Within r2SCAN, RuAl5 (space group P-62m) is found to have an unscreened intraband plasma energy of 4.18 eV, a lowest principal unscreened plasma frequency of 3.98 eV, a lowest plasmon excitation energy of 18.40 eV, a percentage of solar radiation absorbed by an opaque slab of 43 %, a T_vis of a 10 nm film of 9 % and a hyperbolic window width of 0.00 eV.